When GdNi3 [No. 166] is calculated with r²SCAN, the calculated bandgap energy is 0.0 eV.
When KPrP4O12 [No. 15] is calculated with r²SCAN (remark: 4f levels left out), the calculated bandgap energy is 6.3 eV.